DFT results

Task: estimate the PET-OMat-S (machine-learned potential) result for a (101̄0) slab of intermetallic Al₂Cu [P3̄m1, no. 164] (thickness t = 5.0 Å).
Answer: surface energy 0.96 J/m²

Task: estimate the GGA-PBE result for the (010) surface of Nb6AsP5 [Imm2] (5.0 Å film) (remark: doubtful: it includes the strain energy of another functional's geometry).
Answer: surface energy 2.66 J/m²

Task: estimate the PET-MAD-S 1.6 (machine-learned potential) result for a (111) slab of intermetallic Pd₃In [Pm3̄m, no. 221] (thickness t = 9.1 Å).
Answer: surface energy 1.29 J/m²

Task: estimate the PET-OMAD-S (machine-learned potential) result for a (0001) slab of Ge (germanium) [P6₃/mmc, no. 194] (thickness t = 7.4 Å).
Answer: surface energy 0.43 J/m²
When Ge (Fd-3m) is measured, the surface energy is 1.06 J/m² ({111} implied).

Task: estimate the SCC-DFTB (tight binding) result for the (0001) surface of 4H-Ag [P63/mmc] (11.8 Å film).
Answer: surface energy 1.07 J/m²
In experiments on Ag (Fm-3m), the mean surface energy is 1.14 J/m².

Task: estimate the LAK result for a (100) slab of indium aluminum nitride InAlN₂ [Pna2₁, no. 33] (thickness t = 14.4 Å) (remark: doubtful: it includes the strain energy of another functional's geometry).
Answer: surface energy 1.78 J/m²

Q: What does GGA-PBEsol give for the (101) surface of CoSn2 [I4/mcm] (8.2 Å film)?
A: The surface energy is 0.93 J/m².

Task: estimate the GGA-PBE result for the (100) surface of CaGa [Cmcm] (3.9 Å film) (remark: doubtful: it includes the strain energy of another functional's geometry).
Answer: surface energy 0.67 J/m²

Task: estimate the rigid-ion Morse (force field) result for the (001) surface of rock-salt MnO [Fm-3m] (8.7 Å film) (remark: not the ground state).
Answer: surface energy 0.96 J/m²

Q: What does GGA-PBE give for a (110) slab of titanium zinc silicide Ti₂ZnSi [Pmmm, no. 47] (thickness t = 4.5 Å) (remark: doubtful: it includes the strain energy of another functional's geometry)?
A: The surface energy is 1.53 J/m².

Task: estimate the MACE-MPA-0 (machine-learned potential) result for a (010) slab of Ga₃Al₂P₄As [Cm, no. 8] (thickness t = 3.9 Å).
Answer: surface energy 0.67 J/m²

Task: estimate the GGA-PBE result for a (010) slab of Cd₃SSeTe [Imm2, no. 44] (thickness t = 11.1 Å).
Answer: surface energy 0.24 J/m²

Task: estimate the PET-OMAD-S (machine-learned potential) result for a (0001) slab of A-type yttrium(III) oxide [P3̄m1, no. 164] (thickness t = 5.9 Å).
Answer: surface energy 0.86 J/m²
In the lab, Y2O3 (cubic, Ia-3) shows a mean surface energy of 1.66 J/m² (surface enthalpy).

Task: estimate the r²SCAN result for a (112̄0) slab of Al₂PAs [R3m, no. 160] (thickness t = 11.8 Å) (remark: doubtful: it includes the strain energy of another functional's geometry).
Answer: surface energy 0.94 J/m²

Task: estimate the LDA result for a (101̄0) slab of intermetallic AgCu₂ [P3̄m1, no. 164] (thickness t = 7.0 Å) (remark: doubtful: it includes the strain energy of another functional's geometry).
Answer: surface energy 1.50 J/m²

Task: estimate the PBE+D3 result for a (100) slab of In₄AlP₂As₃ [I4̄m2, no. 119] (thickness t = 8.4 Å) (remark: doubtful: it includes the strain energy of another functional's geometry).
Answer: surface energy 0.71 J/m²

Q: What does GGA-PBE give for the (110) surface of HfTaC2 [P4/mmm] (4.5 Å film) (remark: doubtful: it includes the strain energy of another functional's geometry)?
A: The surface energy is 1.81 J/m².

Task: estimate the GGA-PBEsol result for a (100) slab of intermetallic AgCu₂Al₃ [C2, no. 5] (thickness t = 9.1 Å).
Answer: surface energy 0.70 J/m²

Q: What does LDA give for a (111) slab of cuprite-type argentous oxide [Pn3̄m, no. 224] (thickness t = 10.7 Å)?
A: The surface energy is 0.74 J/m².

Q: What does r²SCAN give for a (0001) slab of intermetallic Co₃Ru [P6₃/mmc, no. 194] (thickness t = 8.0 Å) (remark: doubtful: it includes the strain energy of another functional's geometry)?
A: The surface energy is 2.11 J/m².

Q: What does MACE-MPA-0 (machine-learned potential) give for a (112̄0) slab of intermetallic HfZr [P6̄m2, no. 187] (thickness t = 9.7 Å)?
A: The surface energy is 1.78 J/m².

Q: What does GGA-PBEsol give for a (100) slab of intermetallic Ni₂CuSn [Ama2, no. 40] (thickness t = 4.2 Å)?
A: The surface energy is 1.37 J/m².

Task: estimate the PET-OMat-S (machine-learned potential) result for a (0001) slab of intermetallic Fe₃Sn [P6₃/mmc, no. 194] (thickness t = 6.4 Å).
Answer: surface energy 1.46 J/m²

Q: What does rSCAN give for a (100) slab of calcium beryllium germanide CaBe₂Ge₂ [P4/nmm, no. 129] (thickness t = 5.9 Å) (remark: doubtful: it includes the strain energy of another functional's geometry)?
A: The surface energy is 0.97 J/m².